Simulation summary

Within DFT-PBEsol, Ta<sub>2</sub>GeSi<sub>3</sub> (Cm, no. 8) (with the lattice vectors of W<sub>2</sub>GeSi<sub>3</sub>) is found to have an electron-phonon coupling constant λ of 0.252 and an electrons' mean free path at 300 K of 15.39 nm.

Sn<sub>2</sub>Ru (I4/mcm, no. 140) ((110) plane strained biaxially by -2%) was studied in DFT (r2SCAN), where its computed band gap equals 0.0 eV.

Hf<sub>4</sub>Ge<sub>4</sub>SeS<sub>3</sub> (I4mm, no. 107) was studied in DFT-PBEsol, where its bulk modulus equals 133 GPa.

Within vdW-DF3-opt2, ZnAgCu<sub>2</sub> (P4/mmm, no. 123) is found to have a computed band gap of 0.0 eV.

B<sub>2</sub>AsSb (P-4m2, no. 115) (under +3% shear between [100] and [001]) was studied in evGW0@PBEsol, where its computed band gap equals 1.2 eV.

Ca2CuGa (Fm-3m) was studied in hybrid DFT (HSE06), where its density of states within about 0.2 eV of the Fermi level equals 0.541 states/eV per atom, its mean Fermi velocity equals 7.323 10⁵ m/s, its shear modulus (Hill average) equals 22.27 GPa, its Young's modulus (Hill average) equals 55.90 GPa, its elastic constant C11 equals 53.28 GPa and its elastic constant C12 equals 30.35 GPa.

Within DFT (r2SCAN), Li<sub>5</sub>Se (P-62m, no. 189) is found to have a density of 1.805 g/cm³, a mean distance to the nearest neighbour of 2.737 Å, a lattice constant a of 5.264 Å, a lattice constant c of 4.357 Å and a mean distance from the Li site to its 12 nearest neighbours of 2.938 Å.

Within r2SCAN-L, ZnCuPt (I4mm, no. 107) is found to have a density of states within about 0.2 eV of the Fermi level of 0.261 states/eV per atom and a mean Fermi velocity of 8.696 10⁵ m/s.